Calculated properties

formula	space group	case	theory	remark	static dielectric constant	experiment
C	Fd-3m	-1% biaxial strain in the (001) plane	DFT (PBE)	-	5.8	unstrained C (diamond, Fd-3m): static permittivity = 5.7 (CVD)
cubic NaO3Cl	-	-	DFT (PBEsol)	-	5.5	static permittivity = 5.28
Al3GaS6	R3	+2.25% uniaxial strain along [0001]	DFT (PBE)	-	19.6	-
CaCdC2O6	R-3	-	DFT (PBEsol)	-	9.4	-
BeZnSe2	P3m1	+1.5% shear strain between [0001] and [11-20]	DFT (PBE)	-	9.1	-
vacancy-ordered double perovskite Cs2PtCl6	Fm-3m	+1% uniaxial strain along [111]	DFT (PBEsol)	-	5.6	-
h-MgO	P63/mmc	-0.8% biaxial strain in the (11-20) plane	DFT (PBE)	-	7.1	unstrained MgO (cubic, Fm-3m): static permittivity = 9.6
spinel Zr3N4	-	-	DFT (PBE)	doubtful	151.5	Zr3N4 (amorphous): static permittivity = 36 (film, grown by atomic layer deposition)